DFT results

clean TiN(100), reaction [C5H7N2]* + Mo(CO)6 → [C5H7N2]Mo(CO)5* + CO at a full inhibitor layer of 1,3-dimethylimidazol-2-ylidene (bound by IMe → C5H7N2* + ½ H2; 3.4 per nm²), 1.78 nm² surface unit cell | optB88-vdW//r2SCAN+rVV10 (remark: not checked against measurements; from a constrained structure, not a true saddle; its electronic state is in doubt; the adsorbed precursor is ionized, so this holds only at about one per cell) | energy barrier with respect to the adsorbed state 3.50 eV
amorphous HfO2 with 6.7 OH per 100 Å² of surface, reaction C8H11O2Si* + H* → C6H6 + C2H6O2Si* at a full inhibitor layer of trimethoxy(phenyl)silane (bound by SiPh(OMe)3 + H* → SiC8H11O2* + CH4O; 2.5 per nm²), 1.19 nm² surface unit cell | transition-state theory on r2SCAN+rVV10 (remark: this method missed its lab check on layers' densities and losses; one patch of a glass that a learned potential made; other bonds change too; the loss may only thin the layer; with estimated vibrations) | log10 of the site-normalised net rate (s⁻¹) at 150 °C, parallel reactions not considered -6.8 | log10 of the site-normalised net rate (s⁻¹) at 250 °C, parallel reactions not considered -3.0 | log10 of the site-normalised net rate (s⁻¹) at 350 °C, parallel reactions not considered -0.4 | log10 of the site-normalised net rate (s⁻¹) at 450 °C, parallel reactions not considered 1.5
bare Cu(111) slab, reaction [C4H9O3P]H* + HfI4 → [C4H9O3P]HfI3* + HI at a full inhibitor layer of butylphosphonic acid (bound by BuPO3H2 → PC4H10O3* + ½ H2; 5.4 per nm²), 10 Pa gas pressure, 1.48 nm² cell | transition-state theory on r2SCAN+rVV10 (remark: not checked against measurements; from a constrained structure, not a true saddle; with estimated vibrations) | log10 of the prefactor of the reaction from the adsorbed state in s⁻¹ at 250 °C 12.7 | log10 of the rate constant from the adsorbed state in s⁻¹ at 250 °C -23.4
amorphous SiO2 with 4.1 OH per 100 Å² of surface, tricarbonyl(trimethylenemethane)ruthenium adsorbed on a full inhibitor layer of phenol (bound by phenol + OH* → C6H5O* + H2O; 4.1 per nm²), less one molecule per cell,, 1.45 nm² surface unit cell | transition-state theory on optB88-vdW//r2SCAN+rVV10 (remark: not checked against measurements; one patch of a glass that a learned potential made; the slab has a lower form; with estimated vibrations) | Arrhenius parameter E_a of molecular desorption at 250 °C 0.69 eV | base-10 logarithm of the rate constant for desorption of the intact molecule in s⁻¹ at 150 °C 9.3 | base-10 logarithm of the rate constant for desorption of the intact molecule in s⁻¹ at 250 °C 10.9 | base-10 logarithm of the rate constant for desorption of the intact molecule in s⁻¹ at 350 °C 11.9
bare W(110) slab, reaction Si2Cl6 → Si2Cl5* + Cl* at a full inhibitor layer of (dimethylamino)trimethylsilane (bound by SiMe3(NMe2) → SiC5H14N* + ½ H2; 2.0 per nm²), 10 Pa gas pressure, 1.48 nm² cell | transition-state theory on optB88-vdW//r2SCAN+rVV10 (remark: not checked against measurements; from a constrained structure, not a true saddle; other bonds change too; the inhibitors move aside, over an unknown barrier; the rate leaves out the wait in a deeper state, so may be far too fast; the top is only an upper limit; the top may be a constrained point on the way into the layer; the top may be too high; with estimated vibrations) | log10 of the site-normalised net rate (s⁻¹) at 550 °C, parallel reactions not considered -5.5